## BaBr6Th (No. 51), electrons in the conduction band
HSE06 with spin–orbit coupling results
Seebeck coefficient α for a doping density of 1e+21/cm³ at 300 K: -42 μV/K

## AgCdInS3 (No. 8)
GW (G₀W₀@r²SCAN) results
calculated E_g: 1.5 eV

## AuSbY (No. 156), 197Au Mössbauer parameters
r²SCAN+rVV10 results
QS(Au): 1.17 mm/s
electric field gradient (EFG) V_zz at gold nuclei: 11.1 ×10²¹ V/m²
η_Q(Au): 0.00

## As3Cd2Ge2P (No. 5)
r²SCAN+rVV10 results
one-dimensional r.m.s. amplitude of vibration of cadmium atoms at 0 K: 0.046 angstrom
one-dimensional r.m.s. amplitude of vibration of germanium atoms at 0 K: 0.042 angstrom
one-dimensional r.m.s. amplitude of vibration of arsenic atoms at 0 K: 0.042 angstrom
one-dimensional r.m.s. amplitude of vibration of phosphorus atoms at 0 K: 0.050 angstrom

## Bi4GeSe7 (No. 164)
HSE06 with spin–orbit coupling results
undoped conductivity σ along lattice vector c divided by scattering time τ at 300 K: 0.0020 ×10¹⁸ per Ω m s
undoped conductivity σ along lattice vector c divided by scattering time τ at 600 K: 0.044 ×10¹⁸ per Ω m s
undoped conductivity σ along lattice vector c divided by scattering time τ at 900 K: 0.18 ×10¹⁸ per Ω m s

## HgLaO8Tc2 (No. 164)
r2SCAN results
T_C: 71 K
MFA critical temperature T_c: 115 K
Θ_CW: 115 K
stiffness constant D in the magnon dispersion E = Dq²: 331 meV Å²
exchange stiffness A: 0.52 pJ/m

## Ni6WZn (No. 123)
r2SCAN results
spectral width of the hyperbolic regime: 0.00 eV

## BrCl5Mn2 (No. 38)
HSE06 results
calculated E_g: 0.7 eV

## AgBaS4V (No. 11), holes
r²SCAN with spin–orbit coupling results
remark: The undoped crystal's own electrons and holes change the coefficient by 10 μV/K or more up to 10¹⁸ per cm³ at 900 K, and the second set's often at heavier doping and lower temperature too. Those values hang on the gap, and on giving electrons and holes the same relaxation time. r2SCAN usually makes a gap too narrow. HSE06 gives these bands a gap of 1.83 eV
largest ratio of power factor to scattering time at 600 K: 27 ×10¹⁰ W/(m K² s)
largest ratio of power factor to scattering time at 900 K: 34 ×10¹⁰ W/(m K² s)

## BiO12Y6 (No. 148)
r²SCAN shifted to the HSE06 gap results
optical absorption coefficient for vertical transitions at a wavelength of 589 nm: 21 per μm

## O8Pb2Ti3 (No. 12), Al replacing Ti (Al_{Ti}), site 2a at 0 0 0
r²SCAN+rVV10 with HSE06 band edges results
ε(+/-) − E_v: 0.29 eV

## GeMgO6Te (No. 163), Al replacing Ge (Al_{Ge}), in equilibrium with the phases into which the crystal would decompose
r²SCAN with HSE06 band edges results
remark: further charges may be stable
formation energy in the 0 charge state with the Fermi level at the valence band maximum: 1.78 eV

## I-4 ZnGa2S4(100) on Pbca HfO2(010)
r²SCAN+rVV10 results
interfacial work of separation: 0.97 J/m2
interfacial dipole: 1.16 eV

## FeIn4Rh5 (No. 123)
r²SCAN with spin–orbit coupling results
MAE density: 0.17 MJ/m³
magnetic anisotropy ΔE: 0.16 meV per magnetic atom

## Cr2CsFeO8 (No. 12)
r²SCAN with spin–orbit coupling results
orbital magnetic moment of iron with spins along [101]: 0.014 Bohr magnetons
m_orb(Fe) for M ∥ b: 0.013 Bohr magnetons

## Co2Ga3Hf3Ni (No. 189)
r²SCAN with spin–orbit coupling results
m_orb(Co) for M ∥ c: 0.049 Bohr magnetons

## eta-CNi6W6
r2SCAN results
lowest plasmon energy: 21.87 eV

## ScFe2Al4 (I4/mmm)
r²SCAN with spin–orbit coupling results
MAE density: 0.083 MJ/m³
magnetic anisotropy ΔE: 0.027 meV per magnetic atom

## alpha-quartz BeF2 (No. 152)
r2SCAN results
one-dimensional r.m.s. amplitude of vibration of beryllium atoms at 0 K: 0.063 angstrom
one-dimensional r.m.s. amplitude of vibration of fluorine atoms at 0 K: 0.067 angstrom

## Al4TiO8 (C2/m), V on Ti's site
r²SCAN with HSE06 band edges results
ZPL energy for hole capture by the 0 charge state: 2.10 eV
reorganization energy for hole capture by the q = 0 defect: 0.97 eV
avg. phonon energy (h⁺ capture at q = 0): 86 meV
Huang–Rhys factor S (lower bound, hole capture, q = 0): 11.3
classical barrier height E_b for nonradiative h⁺ capture at q = 0: 0.33 eV
luminescence peak if a centre of charge 0 captures a hole radiatively: 1.13 eV

## In2Mg2Te5 (No. 164)
r²SCAN+rVV10 and r²SCAN results
hole effective mass including the polaron correction: 1.7 m_e

## Ag2CdS3SeSn (No. 8)
r²SCAN+rVV10 results
one-dimensional r.m.s. amplitude of vibration of silver atoms at 0 K: 0.061 angstrom
one-dimensional r.m.s. amplitude of vibration of cadmium atoms at 0 K: 0.050 angstrom
one-dimensional r.m.s. amplitude of vibration of tin atoms at 0 K: 0.041 angstrom
one-dimensional r.m.s. amplitude of vibration of selenium atoms at 0 K: 0.050 angstrom
one-dimensional r.m.s. amplitude of vibration of sulfur atoms at 0 K: 0.057 angstrom

## CrGaRh2 (No. 225)
r²SCAN with spin–orbit coupling results
MAE density: 0.057 MJ/m³
magnetic anisotropy ΔE: 0.019 meV per magnetic atom

## Ag2RhSe6V2 (No. 2)
r2SCAN results
enthalpy of formation: -0.6 eV per atom